Simulation summary

When a Pb(111)/HfGeO₄(112) stack is calculated with r2SCAN+rVV10, the interfacial separation is 2.17 Å.
We ran r2SCAN+rVV10 on a Ru(0001)/GaN(101̄0) stack and found that its interfacial separation is 2.01 Å.
We ran r2SCAN+rVV10 on Ag(001) on InTaO4(010) (wolframite structure) and found that its interfacial separation is 2.09 Å.
When a Rh(111)/NaTaO₃(010) stack is calculated with r2SCAN+rVV10, the interfacial separation is 2.21 Å.
We ran r2SCAN+rVV10 on a TiAl(101)/PtSi(111) stack and found that its interfacial separation is 1.86 Å.
We ran r2SCAN+rVV10 on Ni(111) on HfO2(−111) (baddeleyite structure) and found that its interfacial separation is 1.50 Å.
When an AgMg(110)/baddeleyite-type HfO₂(1̄11) stack is calculated with r2SCAN+rVV10, the interfacial separation is 1.83 Å.
We ran r2SCAN+rVV10 on a Pt(111)/ZnO(112̄0) stack and found that its interfacial separation is 2.04 Å.
We ran r2SCAN+rVV10 on an Ag(111)/ZrC(110) stack and found that its interfacial separation is 2.31 Å.
When a Pd(111)/β-silicon nitride-type Si₃N₄(101̄0) stack is calculated with r2SCAN+rVV10, the interfacial separation is 1.86 Å.
When Co(0001) on ZnF2(100) (rutile structure) is calculated with r2SCAN+rVV10 (remark: the interface didn't stay intact), the interfacial separation is 1.53 Å.
We ran r2SCAN+rVV10 on an Au(111)/PbWO₄(001) stack and found that its interfacial separation is 2.40 Å.
We ran r2SCAN+rVV10 on a Pd(001)/diamond-type C(111) stack and found that its interfacial separation is 1.87 Å.
We ran r2SCAN+rVV10 on La(001) on Sr-ended SrHfO3(010) (orthorhombic perovskite structure) and found that its interfacial separation is 2.61 Å.
We ran r2SCAN+rVV10 on a Ti(0001)/KBr(001) stack and found that its interfacial separation is 2.22 Å.
When a TiN(001)/LiGaO₂(100) stack is calculated with r2SCAN+rVV10, the interfacial separation is 2.10 Å.